cubic cadmium telluride (F-43m), in uniaxial strain normal to (111), lateral lattice held
functional: DFT (r2SCAN)
E_strain at tensile strain ε = 1.2%: 1.0 meV/atom
E_strain at tensile strain ε = 3%: 6.4 meV/atom
E_strain at tensile strain ε = 6%: 24.9 meV/atom
E_strain at tensile strain ε = 9%: 53.7 meV/atom
E_strain at tensile strain ε = 12%: 90.1 meV/atom
E_strain at tensile strain ε = 13.5%: 109.9 meV/atom

W (Im-3m), ordered alloy with Ta on 1 of 16 W sites, neutral W15Ta cell of symmetry Pm-3m, in tension along [100], other stresses relaxed
functional: DFT (r2SCAN)
E_strain at tensile strain ε = 1%: 2.2 meV/atom
E_strain at tensile strain ε = 2.5%: 13.4 meV/atom
E_strain at tensile strain ε = 5%: 49.5 meV/atom
E_strain at tensile strain ε = 7.5%: 102.0 meV/atom
E_strain at tensile strain ε = 10%: 166.8 meV/atom
E_strain at tensile strain ε = 12.5%: 237.9 meV/atom

cubic zinc sulfide (F-43m), in tension along [110], other stresses relaxed
functional: DFT (r2SCAN)
E_strain at tensile strain ε = 15%: 102.6 meV/atom
E_strain at tensile strain ε = 17.5%: 131.7 meV/atom
E_strain at tensile strain ε = 20%: 161.8 meV/atom
E_strain at tensile strain ε = 22.5%: 192.3 meV/atom
E_strain at tensile strain ε = 25%: 222.7 meV/atom
E_strain at tensile strain ε = 27.5%: 252.4 meV/atom

indium phosphide (F-43m), ordered Bi-for-P substitution (1 per 8 P sites), neutral In8P7Bi cell of symmetry F-43m, in shear on (111) along [11-2], other stresses relaxed
functional: DFT (r2SCAN)
energy increase ΔE relative to the unsheared crystal at 21% shear strain: 70.3 meV/atom
energy increase ΔE relative to the unsheared crystal at 22.8% shear strain: 80.5 meV/atom
energy increase ΔE relative to the unsheared crystal at 24.5% shear strain: 91.0 meV/atom
energy increase ΔE relative to the unsheared crystal at 26.2% shear strain: 101.6 meV/atom
energy increase ΔE relative to the unsheared crystal at 28% shear strain: 112.1 meV/atom
energy increase ΔE relative to the unsheared crystal at 31.5% shear strain: 132.5 meV/atom